According to TASK, Be2CdHgSe4 [I-4] has a harmonic mean of the directional hole effective masses of 0.457 m₀.

According to r2SCAN meta-GGA, NaBa2TlI6 [R3] (remark: doubtful) has a harmonic mean of the directional hole effective masses of 5.212 m₀.

At the GGA-PBEsol level, KAg2AsCl6 [R-3] (remark: doubtful) shows a harmonic mean of the directional hole effective masses of 2.587 m₀.

According to r2SCAN meta-GGA, In2Ga4AlAsSb6 [Cm] has a harmonic mean of the directional hole effective masses of 0.210 m₀, a frequency of the highest optical mode at Γ in the computed cell of 315.2 cm⁻¹ and an excess enthalpy over a mechanical mixture of Imm2 Ga6AlAsSb6 and Imm2 In6AlAsSb6 of 6.811 meV per atom.

According to SOGGA, Zn2SiO4 [P-3m1] has a harmonic mean of the directional hole effective masses of 1.277 m₀, an arithmetic mean of the Voigt and Reuss shear moduli of 38.39 GPa, a Young's modulus (Voigt–Reuss–Hill average) of 105.6 GPa, an elastic constant C11 of 164.3 GPa and an elastic constant C12 of 123.2 GPa.

At the r2SCAN meta-GGA level, CsHF2 [R-3m] (remark: doubtful) shows a harmonic mean of the directional hole effective masses of 3.926 m₀.

According to WC, Cu2SnO2 [C2/c] (remark: doubtful) has a harmonic mean of the directional hole effective masses of 0.900 m₀.

At the GGA-PBEsol level, ScAgS2 [P3m1] shows a harmonic mean of the directional hole effective masses of 0.436 m₀, an arithmetic mean of the Voigt and Reuss shear moduli of 21.65 GPa, a Young's modulus (Voigt–Reuss–Hill average) of 59.57 GPa, an elastic constant C11 of 114.9 GPa and an elastic constant C12 of 53.74 GPa.

According to r2SCAN meta-GGA, BePbCd2S4 [I-42m] has a harmonic mean of the directional hole effective masses of 0.508 m₀ and a frequency of the highest optical mode at Γ in the computed cell of 480.6 cm⁻¹.

At the HSEsol level, Pb4O2F2IBr [Cmm2] shows a harmonic mean of the directional hole effective masses of 1.159 m₀, an arithmetic mean of the Voigt and Reuss shear moduli of 18.53 GPa, a Young's modulus (Voigt–Reuss–Hill average) of 47.78 GPa, a frequency of the highest optical mode at Γ in the computed cell of 443.0 cm⁻¹, an excess enthalpy over a mechanical mixture of Cmme Pb2OFI and Cmme Pb2OFBr of 4.465 meV per atom and an isotropic Poisson ratio (VRH) of 0.289.

At the r2SCAN meta-GGA level, Sc2GaAl3N6 [P3m1] shows a harmonic mean of the directional hole effective masses of 0.696 m₀.

According to r2SCAN meta-GGA, CdZn7S5Se3 [P3m1] has a harmonic mean of the directional hole effective masses of 0.510 m₀.

At the r2SCAN meta-GGA level, Hg3PbS4 [P-43m] shows a harmonic mean of the directional hole effective masses of 1.423 m₀ and a frequency of the highest optical mode at Γ in the computed cell of 261.7 cm⁻¹.

According to r2SCAN meta-GGA, NaGaIn2I6 [R-3] has a harmonic mean of the directional hole effective masses of 2.021 m₀.

According to GGA-PBEsol, Bi2In2S5O [P1] has a harmonic mean of the directional hole effective masses of 0.681 m₀, an arithmetic mean of the Voigt and Reuss shear moduli of 18.88 GPa, a Young's modulus (Voigt–Reuss–Hill average) of 51.28 GPa, a frequency of the highest optical mode at Γ in the computed cell of 463.4 cm⁻¹, an excess enthalpy over a mechanical mixture of R-3 BiInO3 and R-3 BiInS3 of 34.00 meV per atom and an isotropic Poisson ratio (VRH) of 0.358.

According to GGA-PBEsol, Cs3ReO4 [I-42m] has a harmonic mean of the directional hole effective masses of 2.665 m₀, an arithmetic mean of the Voigt and Reuss shear moduli of 11.07 GPa, a Young's modulus (Voigt–Reuss–Hill average) of 29.41 GPa, an elastic constant C11 of 63.82 GPa and an elastic constant C12 of 25.87 GPa.

According to GGA-PBEsol, Al5AsSb4 [I-4m2] has a harmonic mean of the directional hole effective masses of 0.184 m₀, an arithmetic mean of the Voigt and Reuss shear moduli of 30.45 GPa, a Young's modulus (Voigt–Reuss–Hill average) of 77.48 GPa, an elastic constant C11 of 103.3 GPa and an elastic constant C12 of 24.70 GPa.

At the GAM level, LiYBr4 [C2/m] (remark: doubtful) shows a harmonic mean of the directional hole effective masses of 2.020 m₀.

According to HSE06 hybrid DFT, Ga4Al2AsSb5 [P3m1] (remark: doubtful: the gap is so narrow that the bands may be inverted) has a harmonic mean of the directional hole effective masses of 0.101 m₀.

According to vdW-DF2, Nb2Co2GaSb [I-42d] has a harmonic mean of the directional hole effective masses of 0.530 m₀.

According to rMS-RPBEl, AgBiF4 [P4/mmm] (remark: doubtful) has a harmonic mean of the directional hole effective masses of 6.699 m₀.

According to r2SCAN meta-GGA, InGaSSe2 [R3m] has a harmonic mean of the directional hole effective masses of 0.549 m₀.

At the GGA-PBEsol level, Cd3ZnTe4 [P3m1] shows a harmonic mean of the directional hole effective masses of 0.170 m₀, an arithmetic mean of the Voigt and Reuss shear moduli of 15.16 GPa, a Young's modulus (Voigt–Reuss–Hill average) of 40.66 GPa, an elastic constant C11 of 62.59 GPa and an elastic constant C12 of 33.60 GPa.

At the MGGAC level, CaMg3C8 [Immm] shows a harmonic mean of the directional hole effective masses of 1.436 m₀.

At the DFT-LDA level, Sn2TiO4 [P-3m1] shows a harmonic mean of the directional hole effective masses of 1.521 m₀.

At the GGA-PBEsol level, Ba4Tl3InP4 [Cm] shows a harmonic mean of the directional hole effective masses of 0.465 m₀, an arithmetic mean of the Voigt and Reuss shear moduli of 21.98 GPa, a Young's modulus (Voigt–Reuss–Hill average) of 55.45 GPa, an isotropic Poisson ratio (VRH) of 0.262 and a longitudinal wave speed cL in a polycrystal of 3.288 km/s.

At the AK13 level, Al4Si3GeP4 [Cm] shows a harmonic mean of the directional hole effective masses of 0.345 m₀.

According to BEEF-vdW, CdPbC4N4S4 [C2] (remark: doubtful: it relaxed to a cell whose proportions differ from the given one's by over 8%) has a harmonic mean of the directional hole effective masses of 3.972 m₀.

According to MS-B86bl, Cs2K2OBr2 [I4/mmm] (remark: doubtful) has a harmonic mean of the directional hole effective masses of 2.238 m₀.

At the DFT-LDA level, GaAlN2 [P3m1] shows a harmonic mean of the directional hole effective masses of 0.759 m₀.

According to HSE06 hybrid DFT, K5H3F2 [C2/m] (remark: doubtful) has a harmonic mean of the directional hole effective masses of 1.844 m₀.

At the r2SCAN meta-GGA level, ScAl4N5 [I-4m2] (remark: doubtful) shows a harmonic mean of the directional hole effective masses of 1.310 m₀.